DFT results

According to detailed balance with unit sticking on optB88-vdW//rev-vdW-DF2, SiF3I adsorbed on CoSi(100) exposing both Co and Si atoms (remark: the same calculation in rev-vdW-DF2 missed its lab check on binding energies) has a log10 k_des (s⁻¹) at 200 °C of 8.5, a log10 k_des (s⁻¹) at 300 °C of 9.7 and a log10 k_des (s⁻¹) at 400 °C of 10.6.

According to r2SCAN on HSE06 geometries, a Cl atom occupying a N lattice site (ClN) in AlN (charge -1, spin 1/2, about Cs symmetry, nucleus: Al with 4 N at 1.92 to 2.03 Å, 2.69 Å from the atom with the most spin) has a spin density integrated over the atom's Voronoi cell of -0.017 electrons.

At the HSE06 (partly with r2SCAN force constants) + T-matrix and Boltzmann transport level, a Be atom occupying an In lattice site (BeIn) in InP (charge -1, defect conc. 1E20 cm-3, w/o free-carrier scattering) (remark: the same calculation in r2SCAN missed its lab check on dopants that give free carriers; the defect's scattering is probably a little low) shows a lattice thermal conductivity (LTC) at T = 200 K of 45.9 W/m·K, a lattice thermal conductivity (LTC) at T = 400 K of 26.3 W/m·K and a lattice thermal conductivity (LTC) at T = 600 K of 18.2 W/m·K.

According to optB88-vdW//rev-vdW-DF2, the step SiI* + H* → HI* + Si* on the (111) facet of Cu (remark: not checked against measurements) has a reaction energy for separately adsorbed reactants and products of 1.27 eV.

At the r2SCAN level, a free-standing 0.45 nm thick (100) film of RuAl (Pm-3m) (3 atomic layers, both faces Al-terminated) (remark: not checked against measurements; magnetic here, unlike the bulk, perhaps spuriously) shows an energy ΔE above the bulk crystal at T = 0 K with Al metal as the reservoir for atoms in excess of stoichiometry of 0.371 eV atom⁻¹ and a surface energy per nominal area at 0 K (excess atoms referenced to Al metal) of 1.00 J/m2.

At the rev-vdW-DF2 level, the reaction Ru(C2H5)Cp(CO)2* → Ru(C2H4)Cp(CO)2* + H* on Ru(0001) precovered with 3.8 NH per nm² (1.59 nm² cell) shows a C–H distance in the transition state, breaking bond of 1.57 Å, a TS imaginary mode frequency with a frozen slab (absolute value) of 980 cm-1, a net Bader charge on the adsorbate in the activated complex of -1.07 e and a zero-point energy correction to the forward activation energy of -0.19 eV.

According to r2SCAN+rVV10, Ce-doped t-HfO2 (P42/nmc, 6.25% Ce on cation sites) (cell and ions relaxed to zero stress, single Hf30Ce2O64 SQS cell) has an average Z*_Born(Ce) of 5.34 e, an average Z*_Born(Hf) of 5.31 e and an average Z*_Born(O) of -2.66 e.

According to PBEsol, the (010) 180° domain wall in orthorhombic Pca21 ZrO2 (tetragonal distortion pattern preserved, polar layers offset by half a unit cell, strain perpendicular to the polar axis of +1.5% along a and 0% along b) (remark: not checked against measurements) has a domain wall energy of 262.5 mJ/m², an energy barrier for collective wall migration by one step (O remains in its cation tetrahedron) of 64.0 mJ/m² and a polarisation change across the wall, with oxygen remaining in its cation tetrahedron of 103.1 μC/cm².

At the RPBE level, the (201)[010] symmetric tilt grain boundary in θ-CuAl2 (remark: not checked against measurements) shows a separation energy of 1.94 J/m2.

According to HSE06, interstitial O in non-crystalline In-Zn oxide of metal ratio In:Zn = 2:1 (at a site where it rests at charge 0 as a peroxide ion, with O bonded to In at 2.21 Å, In at 2.27 Å, In at 2.27 Å, and O bonded to In at 2.09 Å, In at 2.36 Å, In at 2.64 Å) (remark: a learned potential made the glass; not checked against measurements, and a related check on crystals missed; a single hole may be bound too weakly; one site in one model) has a correlation energy U including structural relaxation of -0.77 eV.

According to optB88-vdW//rev-vdW-DF2, PF3 adsorbed on NiSi(111) exposing both Ni and Si atoms (remark: the same calculation in rev-vdW-DF2 missed its lab check on binding energies) has an adsorption Gibbs free energy ΔG_ads(T, p) at T = 200 °C and p = 10 Pa, harmonic approximation of 0.45 eV, an adsorption Gibbs free energy ΔG_ads(T, p) at T = 300 °C and p = 10 Pa, harmonic approximation of 0.70 eV and an adsorption Gibbs free energy ΔG_ads(T, p) at T = 400 °C and p = 10 Pa, harmonic approximation of 0.95 eV.

According to HSE06-D3(BJ)//r2SCAN+rVV10 with a CCSD(T) cluster correction, the etch step (*O)3SiH + HCl(g) → (*O)2SiHCl + *OH (HCl breaking the Si-O back bond) on α-cristobalite SiO2(101) with 4.9 Si-H per nm² (simulation cell of 1.63 nm²) (remark: not checked against measurements) has an initial-state adsorption energy Ead (negative for binding) of -0.25 eV and a reaction energy from separated reactants to product of 0.79 eV.

At the ωB97M-V without VV10//ωB97X-D3(BJ) level, gaseous ScF2 (name: scandium difluoride) (remark: not checked against measurements) shows a static isotropic electronic polarizability α_iso of 12.2 Å³.

At the r2SCAN+rVV10 level, a free-standing (011) slab of polar orthorhombic (Pca21) Hf0.5Zr0.5O2 with 8 cation layers (polar axis c, Hf and Zr in alternate planes, in-plane lattice relaxed, with areas as cut, with 1 × (OH⁻ added on the positive face and H⁺ added on the negative face) per 37 Å² cell) (remark: not checked against measurements) shows a lower principal in-plane strain from the bulk's lattice (positive if tensile) of -2.11 %, a higher principal in-plane strain from the bulk's lattice (positive if tensile) of 0.56 % and an energy gained by relaxing the in-plane lattice of 11.3 meV per cation.

According to r2SCAN+rVV10//rev-vdW-DF2, CHC/t-WSi2(112), Si-terminated surface (in-plane cell area 1.24 nm²) (remark: not checked against measurements; the surface itself rearranges) has an average formation energy per adsorbate at a coverage of 11.3 nm⁻², relative to gas-phase CH4 and H2 of 3.77 eV and an average formation energy per adsorbate at a coverage of 12.9 nm⁻², relative to gas-phase CH4 and H2 of 3.93 eV.

According to a collision-limit estimate on PBE0-D3(BJ), the gas-phase reaction Co(MeCp)(C4H6) → Co(C4H6) + MeCp (C4H6: butadiene) (remark: not checked against measurements; a ground state's spin is unsure) has an upper bound on log10(k∞/s⁻¹) at 200 °C of -17.7, an upper bound on log10(k∞/s⁻¹) at 300 °C of -10.8 and an upper bound on log10(k∞/s⁻¹) at 400 °C of -6.0.

At the HSE06 on r2SCAN geometries level, an O atom (neighbours Ga at 1.88 Å (which has 4 O), In at 2.03 Å (5 O), In at 2.11 Å (3 O); 3.15 Å from the defect) at an O vacancy (charge 0; the missing O was bonded to 1 In and 2 Ga; nearest metals In at 1.6 Å, Ga at 1.6 Å, Ga at 2.5 Å, Ga at 3.3 Å and Ga at 3.6 Å) in amorphous InGaZnO4 of low density (4.75 g/cm³) (remark: such values missed their lab check; a learned potential made the glass; includes a lasting rearrangement of the glass) shows a C_Q(¹⁷O) of 5.15 MHz and an asymmetry ηQ of the quadrupole coupling tensor of 0.41.

At the r2SCAN+rVV10 level, the band of the rock of SiH2 bonded to C and Si (mixed with the motion of the slab's own bonds; one mode per cell) at the reacting site before the step SiH2CH3* → SiH* + CH4(g) (at two bonded surface atoms (Si-SiH2CH3 and Si-H)) on otherwise hydrogen-covered silicon (110) face (in-plane cell area of 1.3 nm²) (remark: not checked against measurements; this method's intensities are noisy on Si and Ge, and weak ones by twofold or more; less sure, as it couples to atoms that were held) shows an IR intensity per cell from the dynamic dipole normal to the surface of 0.0 km/mol.

According to RPBE//rev-vdW-DF2, NH3 adsorbed on CoAl(110) exposing both Al and Co atoms (remark: the same calculation in rev-vdW-DF2 missed its lab check) has an adsorbate binding energy (negative = attractive) of -0.49 eV.

According to r2SCAN-D4//ωB97X-D3(BJ), the gas-phase dissociative electron attachment e⁻ + VOBr → VO⁻ + Br (remark: not checked against measurements) has an Eth (thermochemical, 0 K) of 2.83 eV.

According to rev-vdW-DF2, the reaction CH3NC(CH3)NCH2* → CH3NC(CH3)NCH* + H* on Rh(111) (remark: this method missed its lab check) has an activation energy from the adsorbed reactant of 0.63 eV and a transition-state energy referenced to the vapor-phase reactant of -2.42 eV.

At the binary-encounter-Bethe (BEB) theory on Hartree-Fock orbitals with an ωB97M-V threshold level, gaseous SnMe4 (name: tetramethyltin) (remark: not checked against measurements) shows a total cross section for ionization by electron impact at 10 eV of 0.160 Å², a total cross section for ionization by electron impact at 12 eV of 1.16 Å², a total cross section for ionization by electron impact at 15 eV of 2.62 Å², a total cross section for ionization by electron impact at 20 eV of 6.69 Å², a total cross section for ionization by electron impact at 30 eV of 12.0 Å² and a total cross section for ionization by electron impact at 50 eV of 16.0 Å².

At the transition-state theory on optB88-vdW//r2SCAN+rVV10 level, the reaction OctSH → C8H17S* + H* (by S-H scission; OctSH = 1-octanethiol) on a-Al2O3 with a surface OH coverage of 7.2 per nm² (cell footprint 2.22 nm², gas pressure set to 10 Pa) (remark: r2SCAN+rVV10 missed its lab check on sticking probabilities; one patch of a glass that a learned potential made; the product can fall back, so it assumes a further step that takes 1 s; the slab has a lower form; with estimated vibrations) shows a log10 of the net rate per site in s⁻¹ at 150 °C, ignoring competing reactions of -7.5, a log10 of the net rate per site in s⁻¹ at 250 °C, ignoring competing reactions of -8.2, a log10 of the net rate per site in s⁻¹ at 350 °C, ignoring competing reactions of -9.5 and a log10 of the net rate per site in s⁻¹ at 450 °C, ignoring competing reactions of -10.4.

At the LAK on r2SCAN geometries level, As-substituted Si3Ge (P-4m2, 0.694% of Si atoms replaced, dopant density 2.5×10²⁰ cm⁻³) (ordered alloy, periodic array of neutral dopants, site beside 2 Si and 2 Ge, at the undoped r2SCAN lattice, site symmetry mm2, no spin-orbit coupling) (remark: not checked against measurements; another form is close in energy, and other methods may prefer it) shows a VBM energy of the doped crystal relative to the pristine VBM, after alignment at the host cores of -0.014 eV, a spectral weight retained by the valence band edge of 99 %, an As character at the top of the valence band of 0.3 %, a ΔEC on doping (host-core aligned) of -0.023 eV, a remaining spectral weight at the bottom of the conduction band of 100 % and an As-projected weight of the conduction-band edge of 0.9 %.